First-principles data

[r2SCAN+rVV10//rev-vdW-DF2] solid Zn(C9H16NO)2 (C9H16NO has SMILES CCCCN=C(C)C=C(C)[O-]), molecular crystal, space group P-1, 2 formula units per primitive cell (remark: the same calculation in rev-vdW-DF2 missed its lab check on differences between like compounds; melting and decomposition are ignored): log₁₀[p_vap(25 °C)/Pa] = -6.7, log₁₀[p_vap(125 °C)/Pa] = -0.2, log₁₀[p_vap(175 °C)/Pa] = 2.0, log₁₀[p_vap(225 °C)/Pa] = 3.7, T_sub at a vapor pressure of 1 Torr = 452 K
[PBE0-D4//rev-vdW-DF2] solid In2(C2H7N2)2(Me)4 (C2H7N2 has SMILES CN(C)[NH-]), molecular crystal, space group P-1, 1 formula unit per primitive cell, hypothetical packing copied from the Ga analogue (remark: the same calculation in rev-vdW-DF2 missed its lab check on differences between like compounds; melting and decomposition are ignored; this method overstates metal-organics' vapor pressures, on average over tenfold; the real compound may be bridged, and far less volatile): log₁₀[p_vap(0 °C)/Pa] = 0.5, log₁₀[p_vap(25 °C)/Pa] = 1.9, log₁₀[p_vap(50 °C)/Pa] = 3.1, log₁₀[p_vap(100 °C)/Pa] = 5.0, T_sub at a vapor pressure of 1 Torr = 302 K
[r2SCAN+rVV10//rev-vdW-DF2] solid Cu4(C3F5O2)4 (C3F5O2 has SMILES O=C([O-])C(F)(F)C(F)(F)F), molecular crystal, space group P-1, 2 formula units per primitive cell, an ordered model of a disordered crystal (remark: the same calculation in rev-vdW-DF2 missed its lab check on differences between like compounds; melting and decomposition are ignored; the crystal's bond lengths may be wrong, to judge by measurements; a very soft mode may overstate the entropy and pressure): log₁₀[p_vap(25 °C)/Pa] = -16.1, log₁₀[p_vap(100 °C)/Pa] = -8.8, log₁₀[p_vap(150 °C)/Pa] = -5.3, log₁₀[p_vap(200 °C)/Pa] = -2.6, T_sub at a vapor pressure of 1 Torr = 598 K
[r2SCAN-D4//rev-vdW-DF2] solid Co(cod)(C5H5), molecular crystal, space group P21/c, 4 formula units per primitive cell (remark: the same calculation in rev-vdW-DF2 missed its lab check on differences between like compounds; melting and decomposition are ignored; this method overstates metal-organics' vapor pressures, on average over tenfold; a very soft mode may overstate the entropy and pressure): log₁₀[p_vap(25 °C)/Pa] = 0.3, log₁₀[p_vap(50 °C)/Pa] = 1.5, log₁₀[p_vap(100 °C)/Pa] = 3.4, log₁₀[p_vap(150 °C)/Pa] = 4.9, T_sub at a vapor pressure of 1 Torr = 338 K
[r2SCAN+rVV10//rev-vdW-DF2] solid Ga(C4H11N)(Me)Cl2 (C4H11N has SMILES CC(C)(C)N), molecular crystal, space group P212121, 4 formula units per primitive cell, hypothetical packing copied from the Al analogue (remark: the same calculation in rev-vdW-DF2 missed its lab check on differences between like compounds; melting and decomposition are ignored): log₁₀[p_vap(25 °C)/Pa] = -4.0, log₁₀[p_vap(100 °C)/Pa] = 0.0, log₁₀[p_vap(150 °C)/Pa] = 1.9, log₁₀[p_vap(200 °C)/Pa] = 3.4, T_sub at a vapor pressure of 1 Torr = 429 K
[rev-vdW-DF2] solid Cu2(C14H25N2O)2 (C14H25N2O has SMILES COC(=NC1CCCCC1)[N-]C1CCCCC1), molecular crystal, space group P21/c, 2 formula units per primitive cell (remark: this method missed its lab check on differences between like compounds; melting and decomposition are ignored; this method overstates metal-organics' vapor pressures, on average over tenfold; a very soft mode may overstate the entropy and pressure; this functional's sublimation energies depend on the pseudopotentials): log₁₀[p_vap(25 °C)/Pa] = -14.0, log₁₀[p_vap(225 °C)/Pa] = 0.6, log₁₀[p_vap(275 °C)/Pa] = 2.6, log₁₀[p_vap(325 °C)/Pa] = 4.2, T_sub at a vapor pressure of 1 Torr = 536 K
[rev-vdW-DF2] solid Sn(C5H8NS2)(Me)2Cl (C5H8NS2 has SMILES S=C([S-])N1CCCC1), molecular crystal, space group P-1, 2 formula units per primitive cell (remark: this method missed its lab check on differences between like compounds; melting and decomposition are ignored; this method overstates metal-organics' vapor pressures, on average over tenfold; this functional's sublimation energies depend on the pseudopotentials): log₁₀[p_vap(25 °C)/Pa] = -4.2, log₁₀[p_vap(100 °C)/Pa] = 0.1, log₁₀[p_vap(150 °C)/Pa] = 2.1, log₁₀[p_vap(200 °C)/Pa] = 3.6, T_sub at a vapor pressure of 1 Torr = 425 K
[PBE0-D4//rev-vdW-DF2] solid Hf2(C6H18N4Si)2(NMe2)4 (C6H18N4Si has SMILES CN(C)[Si]([N-2])(N(C)C)N(C)C), molecular crystal, space group P21/c, 2 formula units per primitive cell (remark: the same calculation in rev-vdW-DF2 missed its lab check on differences between like compounds; melting and decomposition are ignored; this method overstates metal-organics' vapor pressures, on average over tenfold): log₁₀[p_vap(25 °C)/Pa] = -4.2, log₁₀[p_vap(175 °C)/Pa] = 4.2, log₁₀[p_vap(225 °C)/Pa] = 5.8, log₁₀[p_vap(275 °C)/Pa] = 7.2, T_sub at a vapor pressure of 1 Torr = 399 K
[PBE0-D4//rev-vdW-DF2] solid Hf(C11H19O2)4 (C11H19O2 has SMILES CC(C)C(=O)C=C([O-])CC(C)(C)C), molecular crystal, space group C2/c, 2 formula units per primitive cell (remark: the same calculation in rev-vdW-DF2 missed its lab check on differences between like compounds; melting and decomposition are ignored; this method overstates metal-organics' vapor pressures, on average over tenfold; a very soft mode may overstate the entropy and pressure): log₁₀[p_vap(25 °C)/Pa] = -5.6, log₁₀[p_vap(200 °C)/Pa] = 4.6, log₁₀[p_vap(250 °C)/Pa] = 6.2, log₁₀[p_vap(300 °C)/Pa] = 7.6, T_sub at a vapor pressure of 1 Torr = 414 K
[r2SCAN+rVV10//rev-vdW-DF2] ZrCl₄(s), chain structure, space group P2/c, 2 formula units per primitive cell (remark: the same calculation in rev-vdW-DF2 missed its lab check on differences between like compounds; melting and decomposition are ignored): log₁₀[p_vap(25 °C)/Pa] = -3.7, log₁₀[p_vap(75 °C)/Pa] = -1.0, log₁₀[p_vap(125 °C)/Pa] = 0.9, log₁₀[p_vap(175 °C)/Pa] = 2.4, T_sub at a vapor pressure of 1 Torr = 437 K
[rev-vdW-DF2] Si₂Br₆(s), molecular crystal, space group C2/m, 1 formula unit per primitive cell (remark: this method missed its lab check on differences between like compounds; melting and decomposition are ignored; this functional's sublimation energies depend on the pseudopotentials): log₁₀[p_vap(25 °C)/Pa] = -0.1, log₁₀[p_vap(75 °C)/Pa] = 2.0, log₁₀[p_vap(125 °C)/Pa] = 3.5, T_sub at a vapor pressure of 1 Torr = 353 K
[r2SCAN+rVV10//rev-vdW-DF2] solid Al2I6, molecular crystal, space group P21/c, 2 formula units per primitive cell (remark: the same calculation in rev-vdW-DF2 missed its lab check on differences between like compounds; melting and decomposition are ignored; a very soft mode may overstate the entropy and pressure): log₁₀[p_vap(25 °C)/Pa] = -2.3, log₁₀[p_vap(125 °C)/Pa] = 2.3, log₁₀[p_vap(175 °C)/Pa] = 3.9, log₁₀[p_vap(225 °C)/Pa] = 5.1, T_sub at a vapor pressure of 1 Torr = 392 K
[r2SCAN-D4//rev-vdW-DF2] solid Sn(tBu)2(C5H4NSe)2 (C5H4NSe has SMILES [Se-]c1ccccn1), molecular crystal, space group C2, 1 formula unit per primitive cell (remark: the same calculation in rev-vdW-DF2 missed its lab check on differences between like compounds; melting and decomposition are ignored; this method overstates metal-organics' vapor pressures, on average over tenfold): log₁₀[p_vap(25 °C)/Pa] = -6.1, log₁₀[p_vap(175 °C)/Pa] = 1.6, log₁₀[p_vap(225 °C)/Pa] = 3.1, log₁₀[p_vap(275 °C)/Pa] = 4.3, T_sub at a vapor pressure of 1 Torr = 465 K
[r2SCAN-D4//rev-vdW-DF2] solid C4H14N2Si2 (SMILES CN(C)N1[SiH2]CC[SiH2]1), molecular crystal, space group P21/c, 4 formula units per primitive cell (remark: the same calculation in rev-vdW-DF2 missed its lab check on differences between like compounds; melting and decomposition are ignored): log₁₀[p_vap(-50 °C)/Pa] = 0.6, log₁₀[p_vap(0 °C)/Pa] = 3.4, log₁₀[p_vap(25 °C)/Pa] = 4.5, log₁₀[p_vap(50 °C)/Pa] = 5.3, T_sub at a vapor pressure of 1 Torr = 247 K
[r2SCAN+rVV10//rev-vdW-DF2] solid Al(thf)Cl3, molecular crystal, space group P21, hypothetical packing copied from the Ga analogue (remark: the same calculation in rev-vdW-DF2 missed its lab check on differences between like compounds; melting and decomposition are ignored): log₁₀[p_vap(25 °C)/Pa] = -2.2, log₁₀[p_vap(75 °C)/Pa] = 0.3, log₁₀[p_vap(125 °C)/Pa] = 2.2, log₁₀[p_vap(175 °C)/Pa] = 3.7, T_sub at a vapor pressure of 1 Torr = 395 K
[rev-vdW-DF2] solid Ni(C6H14NO)2 (C6H14NO has SMILES CN(C)C(C)(C)C[O-]), molecular crystal, space group Pbca, 4 formula units per primitive cell (remark: this method missed its lab check on differences between like compounds; melting and decomposition are ignored; this method overstates metal-organics' vapor pressures, on average over tenfold; this functional's sublimation energies depend on the pseudopotentials): log₁₀[p_vap(25 °C)/Pa] = -5.1, log₁₀[p_vap(125 °C)/Pa] = 0.3, log₁₀[p_vap(175 °C)/Pa] = 2.1, log₁₀[p_vap(225 °C)/Pa] = 3.5, T_sub at a vapor pressure of 1 Torr = 449 K
[r2SCAN+rVV10//rev-vdW-DF2] AlCl₃(s), layered structure, space group C2/m, 2 formula units per primitive cell (remark: the same calculation in rev-vdW-DF2 missed its lab check on differences between like compounds; melting and decomposition are ignored): log₁₀[p_vap(25 °C)/Pa] = -4.4, log₁₀[p_vap(100 °C)/Pa] = 0.1, log₁₀[p_vap(150 °C)/Pa] = 2.3, log₁₀[p_vap(200 °C)/Pa] = 3.9, T_sub at a vapor pressure of 1 Torr = 419 K
[r2SCAN+rVV10//rev-vdW-DF2] solid Fe(C4H6)(CO)3 (C4H6 has SMILES C=CC=C), molecular crystal, space group P212121 (remark: the same calculation in rev-vdW-DF2 missed its lab check on differences between like compounds; melting and decomposition are ignored): log₁₀[p_vap(-50 °C)/Pa] = -2.4, log₁₀[p_vap(0 °C)/Pa] = 0.8, log₁₀[p_vap(25 °C)/Pa] = 2.0, log₁₀[p_vap(50 °C)/Pa] = 3.0, T_sub at a vapor pressure of 1 Torr = 301 K
[rev-vdW-DF2] solid Al(C4H14BN2)2H (C4H14BN2 has SMILES CN(C)[BH2-]N(C)C), molecular crystal, space group Pnn2, 2 formula units per primitive cell, an ordered model of a disordered crystal (remark: this method missed its lab check on differences between like compounds; melting and decomposition are ignored; this method overstates metal-organics' vapor pressures, on average over tenfold; this functional's sublimation energies depend on the pseudopotentials): log₁₀[p_vap(25 °C)/Pa] = -3.5, log₁₀[p_vap(100 °C)/Pa] = 0.2, log₁₀[p_vap(150 °C)/Pa] = 2.0, log₁₀[p_vap(200 °C)/Pa] = 3.3, T_sub at a vapor pressure of 1 Torr = 429 K
[r2SCAN+rVV10//rev-vdW-DF2] solid Ru(C5H3BrI)(C5H5) (C5H3BrI has SMILES Brc1c[cH-]cc1I), molecular crystal, space group P212121, 4 formula units per primitive cell, hypothetical packing copied from the Fe analogue (remark: the same calculation in rev-vdW-DF2 missed its lab check on differences between like compounds; melting and decomposition are ignored): log₁₀[p_vap(25 °C)/Pa] = -1.7, log₁₀[p_vap(50 °C)/Pa] = -0.3, log₁₀[p_vap(100 °C)/Pa] = 1.9, log₁₀[p_vap(150 °C)/Pa] = 3.5, T_sub at a vapor pressure of 1 Torr = 380 K
[r2SCAN+rVV10//rev-vdW-DF2] solid Al(C₄H₁₀O)Cl₃ (SMILES of C₄H₁₀O: CCOCC), molecular crystal, space group P21/c, 4 formula units per primitive cell (remark: the same calculation in rev-vdW-DF2 missed its lab check on differences between like compounds; melting and decomposition are ignored): log₁₀[p_vap(25 °C)/Pa] = -1.2, log₁₀[p_vap(50 °C)/Pa] = 0.1, log₁₀[p_vap(100 °C)/Pa] = 2.2, log₁₀[p_vap(150 °C)/Pa] = 3.7, T_sub at a vapor pressure of 1 Torr = 372 K
[r2SCAN-D4//rev-vdW-DF2] solid ZnCl2, layered structure, space group P42/nmc, 2 formula units per primitive cell (remark: the same calculation in rev-vdW-DF2 missed its lab check on differences between like compounds; melting and decomposition are ignored): log₁₀[p_vap(25 °C)/Pa] = -11.9, log₁₀[p_vap(275 °C)/Pa] = -0.4, log₁₀[p_vap(325 °C)/Pa] = 0.8, log₁₀[p_vap(375 °C)/Pa] = 1.7, T_sub at a vapor pressure of 1 Torr = 671 K
[r2SCAN-D4//rev-vdW-DF2] Fe(CO)₅(s), molecular crystal, space group C2/c, 2 formula units per primitive cell (remark: the same calculation in rev-vdW-DF2 missed its lab check on differences between like compounds; melting and decomposition are ignored; this method overstates metal-organics' vapor pressures, on average over tenfold): log₁₀[p_vap(-100 °C)/Pa] = -2.1, log₁₀[p_vap(-50 °C)/Pa] = 1.7, log₁₀[p_vap(0 °C)/Pa] = 4.0, log₁₀[p_vap(25 °C)/Pa] = 4.9, T_sub at a vapor pressure of 1 Torr = 231 K
[PBE0-D4//rev-vdW-DF2] solid Zn4(dmae)4(Me)4, molecular crystal, space group P42/n, 2 formula units per primitive cell (remark: the same calculation in rev-vdW-DF2 missed its lab check on differences between like compounds; melting and decomposition are ignored; this method overstates metal-organics' vapor pressures, on average over tenfold): log₁₀[p_vap(25 °C)/Pa] = -5.1, log₁₀[p_vap(150 °C)/Pa] = 1.5, log₁₀[p_vap(200 °C)/Pa] = 3.2, log₁₀[p_vap(250 °C)/Pa] = 4.5, T_sub at a vapor pressure of 1 Torr = 440 K
[r2SCAN+rVV10//rev-vdW-DF2] solid Ni(C4H10O2PS2)2 (C4H10O2PS2 has SMILES CCOP(=S)([S-])OCC), molecular crystal, space group P21/c, 2 formula units per primitive cell (remark: the same calculation in rev-vdW-DF2 missed its lab check on differences between like compounds; melting and decomposition are ignored; a very soft mode may overstate the entropy and pressure): log₁₀[p_vap(25 °C)/Pa] = -7.4, log₁₀[p_vap(125 °C)/Pa] = -0.5, log₁₀[p_vap(175 °C)/Pa] = 1.8, log₁₀[p_vap(225 °C)/Pa] = 3.6, T_sub at a vapor pressure of 1 Torr = 456 K
[r2SCAN+rVV10//rev-vdW-DF2] Mo₂Cl₁₀(s), molecular crystal, space group P-1, 1 formula unit per primitive cell (remark: the same calculation in rev-vdW-DF2 missed its lab check on differences between like compounds; melting and decomposition are ignored; the crystal has an imaginary mode; the crystal's vibrations may need more k-points; the crystal's electronic state is unsure): log₁₀[p_vap(25 °C)/Pa] = -1.4, log₁₀[p_vap(75 °C)/Pa] = 0.9, log₁₀[p_vap(125 °C)/Pa] = 2.7, log₁₀[p_vap(175 °C)/Pa] = 4.0, T_sub at a vapor pressure of 1 Torr = 381 K
[r2SCAN-D4//rev-vdW-DF2] ZrBr₄(s), molecular crystal, space group Pa-3, 8 formula units per primitive cell, hypothetical packing copied from the Ti analogue (remark: the same calculation in rev-vdW-DF2 missed its lab check on differences between like compounds; melting and decomposition are ignored; may be wrong, to judge by measurements; the real compound may be bridged, and far less volatile): log₁₀[p_vap(-50 °C)/Pa] = 2.2, log₁₀[p_vap(0 °C)/Pa] = 4.2, log₁₀[p_vap(25 °C)/Pa] = 5.0, log₁₀[p_vap(50 °C)/Pa] = 5.7, T_sub at a vapor pressure of 1 Torr = 223 K
[PBE0-D4//rev-vdW-DF2] Mo(C₅H₅)(CO)₃H(s), molecular crystal, space group P21/c, 4 formula units per primitive cell (remark: the same calculation in rev-vdW-DF2 missed its lab check on differences between like compounds; melting and decomposition are ignored; this method overstates metal-organics' vapor pressures, on average over tenfold): log₁₀[p_vap(0 °C)/Pa] = 0.9, log₁₀[p_vap(25 °C)/Pa] = 2.1, log₁₀[p_vap(50 °C)/Pa] = 3.1, log₁₀[p_vap(100 °C)/Pa] = 4.8, T_sub at a vapor pressure of 1 Torr = 298 K
[PBE0-D4//rev-vdW-DF2] solid In2(C6H12NO)2(Me)4 (C6H12NO has SMILES CC([O-])=NC(C)(C)C), molecular crystal, space group P-1, hypothetical packing copied from the Al analogue (remark: the same calculation in rev-vdW-DF2 missed its lab check on differences between like compounds; melting and decomposition are ignored; this method overstates metal-organics' vapor pressures, on average over tenfold): log₁₀[p_vap(25 °C)/Pa] = 0.8, log₁₀[p_vap(75 °C)/Pa] = 3.3, log₁₀[p_vap(125 °C)/Pa] = 5.1, T_sub at a vapor pressure of 1 Torr = 323 K
[r2SCAN+rVV10//rev-vdW-DF2] solid Al2(NEt2)2(tBu)2Cl2, molecular crystal, space group P-1, 1 formula unit per primitive cell, hypothetical packing copied from the Ga analogue (remark: the same calculation in rev-vdW-DF2 missed its lab check on differences between like compounds; melting and decomposition are ignored): log₁₀[p_vap(25 °C)/Pa] = -6.9, log₁₀[p_vap(150 °C)/Pa] = 0.2, log₁₀[p_vap(200 °C)/Pa] = 2.0, log₁₀[p_vap(250 °C)/Pa] = 3.4, T_sub at a vapor pressure of 1 Torr = 479 K
[r2SCAN+rVV10//rev-vdW-DF2] solid Ti(C7H7)(C5H5) (C7H7 has SMILES C1=CC=C[CH-]C=C1), molecular crystal, space group Pnma, 4 formula units per primitive cell, hypothetical packing copied from the Zr analogue (remark: the same calculation in rev-vdW-DF2 missed its lab check on differences between like compounds; melting and decomposition are ignored): log₁₀[p_vap(25 °C)/Pa] = -3.0, log₁₀[p_vap(75 °C)/Pa] = -0.4, log₁₀[p_vap(125 °C)/Pa] = 1.4, log₁₀[p_vap(175 °C)/Pa] = 2.9, T_sub at a vapor pressure of 1 Torr = 420 K
[r2SCAN+rVV10//rev-vdW-DF2] solid Rh(cod)(C5H5), molecular crystal, space group P21/c, 4 formula units per primitive cell, hypothetical packing copied from the Co analogue (remark: the same calculation in rev-vdW-DF2 missed its lab check on differences between like compounds; melting and decomposition are ignored; a very soft mode may overstate the entropy and pressure): log₁₀[p_vap(25 °C)/Pa] = -2.3, log₁₀[p_vap(50 °C)/Pa] = -0.9, log₁₀[p_vap(100 °C)/Pa] = 1.4, log₁₀[p_vap(150 °C)/Pa] = 3.0, T_sub at a vapor pressure of 1 Torr = 395 K